Calculated properties

Within r²SCAN, a neutral Rh-on-Te antisite (Rh_Te) in pyrite-type rhodium ditelluride (24-atom supercell, Te-rich conditions) is found to have a defect formation energy of 3.17 eV.

Within optB88-vdW, a neutral Te-on-S antisite (Te_S) in HfSTe (space group P-6m2) (vs. pure elements, 24 atoms/cell) is found to have a defect formation energy of 1.23 eV.

Within r²SCAN, a neutral S vacancy (V_S) in titanium monosulfide (space group P-6m2) (36-atom supercell, Ti-rich conditions) is found to have a defect formation energy of 1.42 eV.

Within PET-MAD-S 1.6 (machine-learned potential), a neutral Hf vacancy (V_Hf) (site 1 of 2) in HfTaN2 (space group Amm2) (vs. pure elements, 36 atoms/cell) is found to have a defect formation energy of 2.72 eV.

Within r²SCAN, a neutral Mg vacancy (site 1 of 2) in Mg2BiSb3O12 (space group Cmm2) (36-atom cell, from the pure elements) is found to have a defect formation energy of 10.69 eV.

A neutral Sr vacancy (V_Sr) (11-fold site) in LiSr2Ge3 (space group Pnnm) (vs. pure elements, 48 atoms/cell) was studied in LDA (remark: doubtful: it includes the strain energy of another functional's geometry), where its defect formation energy equals 3.17 eV.

A neutral Nb vacancy (8-fold site) in Nb5Si3 (space group P63/mcm) (32-atom cell, Nb-rich) was studied in PET-OMAD-S (machine-learned potential), where its defect formation energy equals 2.16 eV.

Neutral Li in an interstitial position (Li_i) in pyrite-type magnesium peroxide (24-atom supercell, Mg-rich conditions) was studied in r²SCAN, where its defect formation energy equals 1.76 eV.

A neutral N vacancy (V_N) (site 8 of 8) in GeSi2N4 (space group Pm) (vs. pure elements, 28 atoms/cell) was studied in GGA-PBEsol, where its defect formation energy equals 4.47 eV.

Within WC, a neutral Ta vacancy (V_Ta) in TaNbN (space group P31m) (vs. pure elements, 27 atoms/cell) (remark: doubtful: it includes the strain energy of another functional's geometry) is found to have a defect formation energy of 3.16 eV.

A neutral C vacancy (V_C) in SnCSi6 (space group P-42m) (vs. pure elements, 32 atoms/cell) was studied in PET-OMat-S (machine-learned potential), where its defect formation energy equals 0.29 eV.

A neutral Cu vacancy (V_Cu) in CuFeMn2O6 (space group R3) (vs. pure elements, 40 atoms/cell) was studied in r²SCAN (remark: doubtful: it includes the strain energy of another functional's geometry), where its defect formation energy equals 0.58 eV.

Within MACE-MPA-0 (machine-learned potential), a neutral Ru-on-Nb antisite (Ru_Nb) in L12 NbRu3 (space group Pm-3m) (32-atom supercell, Nb-rich conditions) is found to have a defect formation energy of 1.15 eV.

A neutral N-on-C antisite (N_C) in Ti4C3N (space group Pm-3m) (vs. pure elements, 32 atoms/cell) was studied in r²SCAN, where its defect formation energy equals -1.91 eV.

Within PET-MAD-S 1.6 (machine-learned potential), a neutral Sb vacancy in Mg6GaSb (space group Pmm2) (32-atom cell, from the pure elements) is found to have a defect formation energy of 1.34 eV.

A neutral S vacancy (V_S) (site 2 of 4) in MoW3S8 (space group Imm2) (vs. pure elements, 24 atoms/cell) was studied in r2SCAN+D3(BJ)-ATM (remark: doubtful: it includes the strain energy of another functional's geometry), where its defect formation energy equals 3.41 eV.

Within PET-MAD-S 1.6 (machine-learned potential), a neutral As-on-Ga antisite (As_Ga) (next to 3 P and 1 Sb) in Ga3PAsSb (space group P3m1) (vs. pure elements, 24 atoms/cell) is found to have a defect formation energy of 2.09 eV.

A neutral Se vacancy (V_Se) (site 3 of 3) in Cd2SSe (space group P3m1) (vs. pure elements, 36 atoms/cell) was studied in PET-MAD-S 1.6 (machine-learned potential), where its defect formation energy equals 3.03 eV.

A neutral C vacancy (V_C) in CrCS (space group Pmn21) (vs. pure elements, 24 atoms/cell) was studied in GGA-PBEsol, where its defect formation energy equals -1.09 eV.

Within r²SCAN, a neutral As vacancy (3-fold site) in GaB2As3 (space group Cm) (30-atom cell, from the pure elements) is found to have a defect formation energy of 2.63 eV.

Within r2SCAN+D4, a neutral N interstitial in LiC6 (space group P6/mmm) (42-atom cell, Li-rich) (remark: doubtful: it includes the strain energy of another functional's geometry) is found to have a defect formation energy of 5.07 eV.

Within PET-OMat-S (machine-learned potential), a neutral Ni-on-Fe antisite (Ni_Fe) in L12 Ni3Fe (space group Pm-3m) (32-atom supercell, Ni-rich conditions) is found to have a defect formation energy of 0.04 eV.

A neutral N vacancy (V_N) (next to 3 Al and 3 Y) in YScAlN3 (space group P3m1) (vs. pure elements, 24 atoms/cell) was studied in revPBE (remark: doubtful: it includes the strain energy of another functional's geometry), where its defect formation energy equals 2.79 eV.

A neutral O vacancy (V_O) (site 3 of 4) in BaSrRu2O6 (space group Amm2) (vs. pure elements, 30 atoms/cell) was studied in GGA-PBEsol, where its defect formation energy equals 3.55 eV.

Within PET-OMAD-S (machine-learned potential), a neutral Al-on-In antisite (site 4 of 5) in In5AlP4As2 (space group P3m1) (36-atom cell, from the pure elements) is found to have a defect formation energy of -0.62 eV.

A neutral Ga vacancy (V_Ga) in a sheet of gallium telluride (36-atom supercell, Te-rich conditions) was studied in GGA-PBE, where its defect formation energy equals 1.45 eV.

Within LDA, a neutral O vacancy (V_O) (site 4 of 5) in CdZn4O5 (space group Cm) (vs. pure elements, 30 atoms/cell) (remark: doubtful: it includes the strain energy of another functional's geometry) is found to have a defect formation energy of 4.84 eV.

A neutral Al-on-Cu antisite (Al_Cu) in PtCuAl4 (space group I422) (vs. pure elements, 24 atoms/cell) was studied in GGA-PBE, where its defect formation energy equals 0.38 eV.

Within GGA-PBE, a neutral Cu vacancy (V_Cu) in WMoCuAl5 (space group P4/mmm) (vs. pure elements, 32 atoms/cell) is found to have a defect formation energy of 1.39 eV.

A neutral Sn-on-Si antisite (Sn_Si) (site 1 of 4) in SnSi7 (space group P-4m2) (32-atom supercell, Si-rich conditions) was studied in GGA-PBE, where its defect formation energy equals -0.14 eV.

A neutral Ti vacancy (V_Ti) in TiNbO4 (space group Cmmm) (vs. pure elements, 24 atoms/cell) was studied in LDA, where its defect formation energy equals 5.04 eV.

A neutral N vacancy (V_N) (next to 2 Si and 1 Ti) in TiSiN2O (space group Cc) (vs. pure elements, 30 atoms/cell) was studied in GGA-PBE, where its defect formation energy equals 4.15 eV.